Calculated properties

| compound | symmetry | functional | result |
|---|---|---|---|
| Nb$_{4}$SnC$_{2}$Se | #187 | DFT (r2SCAN) | ρ × λ (worst axis) 31.6 ×10⁻¹⁶ Ω m² |
| Zr8Bi | I4/mmm | DFT (r2SCAN) | ρ × λ (worst axis) 19.3 ×10⁻¹⁶ Ω m² |
| Rb3Ag2PuCl9 | C2/m | r2SCAN+U | ρ × λ (worst axis) 223 ×10⁻¹⁶ Ω m²; spin polarization of the current 96 % |
| CaMn$_{4}$Ge$_{6}$ | #121 | DFT (r2SCAN) | ρ × λ (worst axis) 69.0 ×10⁻¹⁶ Ω m² |
| SrPd$_{3}$Be$_{2}$ | #191 | DFT (r2SCAN) | ρ × λ (worst axis) 24.0 ×10⁻¹⁶ Ω m² |
| YHfIn$_{6}$ | #123 | DFT (r2SCAN) | ρ × λ (worst axis) 17.6 ×10⁻¹⁶ Ω m² |
| Pd$_{4}$Ag | #71 | DFT (r2SCAN) | ρ × λ (worst axis) 12.8 ×10⁻¹⁶ Ω m²; spin polarization of the current 23 % |
| Sc$_{4}$Cu$_{2}$AgAl | #166 | DFT (r2SCAN) | ρ × λ (worst axis) 17.6 ×10⁻¹⁶ Ω m² |